First-principles data

formula, space group, method, result
C₁₆H₁₂N₄S₂, P1̄, r2SCAN+rVV10, average QTAIM atomic volume of C 10.0 Å3; average QTAIM atomic volume of H 5.4 Å3; average QTAIM atomic volume of N 15.3 Å3; average QTAIM atomic volume of S 32.1 Å3
scheelite-type NaO₄Tc, -, r2SCAN, average QTAIM atomic volume of Na 8.8 Å3; average QTAIM atomic volume of Tc 9.9 Å3; average QTAIM atomic volume of O 15.8 Å3